| compound | space group | case | method | remark | ²⁷Al C_Q [MHz] |
|---|---|---|---|---|---|
| wurtzite AlN | P63mc | Hf on Al's site next to interstitial H, charge -1, spin 1/2, about C1 symmetry, nucleus: Al with 4 N at 1.88 to 1.90 Å, 3.2 Å from the atom with the most spin | r²SCAN on HSE06 geometries | the sign means little, as η is near 1 | 1.88 |